DFT results

r2SCAN+rVV10 gives a ferroelectric Pca2_1 HfO2(001) film sandwiched between O-terminated RuO2(100) electrodes under short-circuit conditions (8 cation planes thick, rutile RuO2 strained to fit the film, abrupt single-domain model, polarization counted from cubic fluorite, polarized from bottom to top, with one O moved from the film's outermost layer into the electrode at the bottom interface, one per 79 Å², neutral cell, planes counted from the interface that the polarization points away from) (remark: not checked against measurements; an electrode reconstructed) a defect-induced band shift relative to the Fermi level in cation plane 7 of -0.13 eV and a defect-induced band shift relative to the Fermi level in cation plane 8 of -0.05 eV.

r2SCAN+rVV10 predicts that an orthorhombic (Pca2_1) Hf0.5Zr0.5O2(001) ferroelectric capacitor with Mo(110) electrodes at zero bias (8 cation planes thick, ordered alloy, bcc Mo strained to fit the film, abrupt single-domain model, polarization counted from cubic fluorite, polarized from bottom to top, one added O atom between cation planes 3 and 4 from the bottom, one per 79 Å², neutral cell, planes counted from the interface the polarization points away from) (remark: not checked against measurements) has a defect-induced band shift relative to the Fermi level in cation plane 7 of -0.01 eV and a defect-induced band shift relative to the Fermi level in cation plane 8 of 0.00 eV.